Computed values

HSE06 on r2SCAN+rVV10 geometries run on substrate-free alpha-Ga2O3 film (R-3c corundum) with (11-20) orientation and 2 layers of cations, bare slab, Miller indices for a 5.0 × 5.0 × 13.4 Å cell (remark: not checked against measurements) finished: energy of the crystal that it was cut from relative to the bulk β (C2/m) phase = 73.3 meV per cation